Computed values

With transition-state theory on HSE06-D3(BJ)//r2SCAN+rVV10 (no better than guessing on published processes), we obtain for the initial uptake of GeH4 with no inhibitor on bare (100) face of silicon (asymmetric dimers, p(2×2) periodicity) versus noncrystalline SiO2 carrying 4.1 OH groups per square nanometre (precursor partial pressure 10 Pa) (remark: r2SCAN+rVV10 missed its lab check on sticking probabilities; first steps on ideal surfaces, not a film's selectivity; one patch of a glass that a learned potential made; the reference surface relaxed to a lower form; the slab has a lower form; this approach missed its lab check on selectivity; uptake on bare Si may be too low) a log₁₀ of the uptake rate on bare Si relative to that on SiO2 (T = 400 °C) of 12.5, a log₁₀ of the uptake rate on bare Si relative to that on SiO2 (T = 500 °C) of 11.0 and a log₁₀ of the uptake rate on bare Si relative to that on SiO2 (T = 600 °C) of 9.4.